Computed values

amorphous In-Zn oxide (In:Zn = 1:5), Zn atom (bonded to 3 O; to 5 O without the defect; 3.19 Å from the defect) at an O vacancy holding one H (charge +1; as H on metal; the missing O was bonded to 1 In and 3 Zn; nearest metals In at 2.0 Å, Zn at 2.1 Å, Zn at 2.3 Å, Zn at 3.1 Å and Zn at 3.2 Å)
functional: LAK on r²SCAN geometries
remark: such values missed their lab check; a learned potential made the glass
zinc-67 quadrupolar coupling C_Q: 54.2 MHz

amorphous Ga-Zn oxide (Ga:Zn = 1:2), Zn atom (bonded to 4 O; 3.13 Å from the defect) at an O vacancy holding one H (charge -1; as H on metal; the missing O was bonded to 1 Ga and 3 Zn; nearest metals Ga at 1.8 Å, Zn at 2.1 Å, Zn at 2.2 Å, Zn at 2.8 Å and Zn at 3.2 Å)
functional: LAK on r²SCAN geometries
remark: such values missed their lab check; a learned potential made the glass; metals trap two of the electrons, and in HSE06 such forms are almost never as stable as charge +1; the sign means little, as η is near 1
zinc-67 quadrupolar coupling C_Q: -18.4 MHz

In-Zn-O in the amorphous phase (In:Zn at. ratio 1:3), Zn atom (bonded to 5 O; 3.82 Å from the defect) at an O vacancy holding one H (charge -1; as H on metal; the missing O was bonded to 1 In and 3 Zn; nearest metals Zn at 1.9 Å, Zn at 2.0 Å, Zn at 2.1 Å, In at 2.2 Å and Zn at 3.1 Å)
functional: LAK on r²SCAN geometries
remark: such values missed their lab check; a learned potential made the glass; it may ionize in a larger cell; metals trap two of the electrons, and in HSE06 such forms are almost never as stable as charge +1
zinc-67 quadrupolar coupling C_Q: 25.5 MHz

In-Zn-O in the amorphous phase (In:Zn at. ratio 1:2), Zn atom (bonded to 5 O at 1.97 to 2.20 Å), melt-quench model no. 6, without defects
functional: r²SCAN
remark: such values missed their lab check; a learned potential made the glass
zinc-67 quadrupolar coupling C_Q: 11.3 MHz
electric-field-gradient (EFG) asymmetry η: 0.72

Ga-Zn-O in the amorphous phase (Ga:Zn at. ratio 1:1), Zn atom (bonded to 4 O; 2.11 Å from the defect) at an O vacancy holding one H (charge +1; as H on metal; the missing O was bonded to 1 Ga and 3 Zn; nearest metals Zn at 2.0 Å, Zn at 2.0 Å, Ga at 2.1 Å, Zn at 2.1 Å and Ga at 3.2 Å)
functional: LAK on r²SCAN geometries
remark: such values missed their lab check; a learned potential made the glass; the sign means little, as η is near 1
zinc-67 quadrupolar coupling C_Q: 23.1 MHz

amorphous In-Zn oxide (In:Zn = 1:1), Zn atom (bonded to 4 O; 2.61 Å from the defect) at interstitial H (charge -1; as H on metal; nearest metals In at 1.8 Å, Zn at 2.6 Å, In at 3.1 Å, Zn at 3.1 Å and Zn at 3.1 Å)
functional: HSE06 on r²SCAN geometries
remark: such values missed their lab check; a learned potential made the glass; usually not the lowest form at this charge
zinc-67 quadrupolar coupling C_Q: -24.6 MHz